Calculated properties

DFT (r2SCAN) gives orthorhombic intermetallic La<sub>2</sub>Fe<sub>2</sub>In (#71) a zz component of the In electric-field-gradient tensor in its principal axis system of 8.92 ×10²¹ V/m², a η of the EFG at In of 0.10, an absolute value of eQV_zz/h at the indium nucleus of 167 MHz and a highest In NQR frequency of 27.7 MHz.
DFT (r2SCAN) predicts that TiTaNiAu (P4mm) has a zz component of the Ti electric-field-gradient tensor in its principal axis system of 1.48 ×10²¹ V/m², a η of the EFG at Ti of 0.00, an absolute value of eQV_zz/h at the titanium nucleus of 8.82 MHz, a highest Ti NQR frequency of 1.89 MHz, a zz component of the Ta electric-field-gradient tensor in its principal axis system of 15.1 ×10²¹ V/m² and a η of the EFG at Ta of 0.00.
DFT (r2SCAN) gives tetragonal strontium cobalt phosphide (SrCo<sub>2</sub>P<sub>4</sub>) (#139) a zz component of the Sr electric-field-gradient tensor in its principal axis system of -4.14 ×10²¹ V/m², a η of the EFG at Sr of 0.00, an absolute value of eQV_zz/h at the strontium nucleus of 30.5 MHz, a highest Sr NQR frequency of 5.09 MHz, a zz component of the Co electric-field-gradient tensor in its principal axis system of 2.39 ×10²¹ V/m² and a η of the EFG at Co of 0.00.
DFT (r2SCAN) predicts that orthorhombic intermetallic ScZnIn<sub>2</sub> (#63) has a zz component of the Sc electric-field-gradient tensor in its principal axis system of 1.52 ×10²¹ V/m², a η of the EFG at Sc of 0.52, an absolute value of eQV_zz/h at the scandium nucleus of 8.09 MHz, a highest Sc NQR frequency of 1.69 MHz, a zz component of the Zn electric-field-gradient tensor in its principal axis system of 1.64 ×10²¹ V/m² and a η of the EFG at Zn of 0.94.
DFT (r2SCAN) predicts that Ca2IrPdN (P4/mmm) has a zz component of the Ca electric-field-gradient tensor in its principal axis system of -3.26 ×10²¹ V/m², a η of the EFG at Ca of 0.67, an absolute value of eQV_zz/h at the calcium nucleus of 3.22 MHz, a highest Ca NQR frequency of 0.658 MHz, a zz component of the N electric-field-gradient tensor in its principal axis system of -3.88 ×10²¹ V/m² and a η of the EFG at N of 0.00.
DFT (r2SCAN) predicts that orthorhombic yttrium aluminum silicide (Y<sub>2</sub>Al<sub>3</sub>Si) (#25) has a zz component of the Si electric-field-gradient tensor in its principal axis system of -0.94 ×10²¹ V/m² and a η of the EFG at Si of 0.75.
r2SCAN+rVV10 gives rhombohedral ordered Mg<sub>0.5</sub>Hg<sub>0.5</sub>Br (#166) a zz component of the Mg electric-field-gradient tensor in its principal axis system of 0.035 ×10²¹ V/m², a η of the EFG at Mg of 0.00, an absolute value of eQV_zz/h at the magnesium nucleus of 0.167 MHz, a highest Mg NQR frequency of 0.050 MHz, a zz component of the Br electric-field-gradient tensor in its principal axis system of -0.72 ×10²¹ V/m² and a η of the EFG at Br of 0.00.
DFT (r2SCAN) predicts that cubic strontium cobalt silicide (Sr<sub>3</sub>Co<sub>4</sub>Si<sub>4</sub>) (#217) has a zz component of the Sr electric-field-gradient tensor in its principal axis system of -15.2 ×10²¹ V/m², a η of the EFG at Sr of 0.00, an absolute value of eQV_zz/h at the strontium nucleus of 112 MHz, a highest Sr NQR frequency of 18.7 MHz, a zz component of the Co electric-field-gradient tensor in its principal axis system of 0.90 ×10²¹ V/m² and a η of the EFG at Co of 0.00.
DFT (r2SCAN) predicts that tetragonal titanium gallium silicide (Ti<sub>4</sub>GaSi) (#124) has a zz component of the Ti electric-field-gradient tensor in its principal axis system of 2.03 ×10²¹ V/m², a η of the EFG at Ti of 0.53, an absolute value of eQV_zz/h at the titanium nucleus of 12.1 MHz, a highest Ti NQR frequency of 2.52 MHz, a zz component of the Ga electric-field-gradient tensor in its principal axis system of 5.53 ×10²¹ V/m² and a η of the EFG at Ga of 0.00.
DFT (r2SCAN) gives trigonal strontium aluminum silicide (SrAlSi<sub>2</sub>) (#164) a zz component of the Sr electric-field-gradient tensor in its principal axis system of 0.45 ×10²¹ V/m², a η of the EFG at Sr of 0.00, an absolute value of eQV_zz/h at the strontium nucleus of 3.29 MHz, a highest Sr NQR frequency of 0.548 MHz, a zz component of the Al electric-field-gradient tensor in its principal axis system of 0.68 ×10²¹ V/m² and a η of the EFG at Al of 0.00.
DFT (r2SCAN) predicts that tetragonal niobium arsenide (Nb<sub>3</sub>As) (#86) has a zz component of the As electric-field-gradient tensor in its principal axis system of 5.69 ×10²¹ V/m², a η of the EFG at As of 0.50, an absolute value of eQV_zz/h at the arsenic nucleus of 42.8 MHz and a highest As NQR frequency of 22.3 MHz.
r2SCAN+rVV10 predicts that monoclinic C<sub>8</sub>H<sub>8</sub>Br<sub>2</sub>N<sub>4</sub>O<sub>2</sub>Re (#15) has a zz component of the Re electric-field-gradient tensor in its principal axis system of 47.3 ×10²¹ V/m², a η of the EFG at Re of 0.75, an absolute value of eQV_zz/h at the rhenium nucleus of 2219 MHz, a highest Re NQR frequency of 612 MHz, a zz component of the O electric-field-gradient tensor in its principal axis system of -0.52 ×10²¹ V/m² and a η of the EFG at O of 0.94.